compound & space group & system & theory & lowest optical phonon at the zone centre (negative if imaginary) [cm⁻¹] \\
\hline
AsGa & - & +3.6% uniaxial strain along [111] & LDA & 255.3 \\
Ba4N2HI & R-3m & on the lattice of Ba4N2HBr & PBEsol & 24.43 \\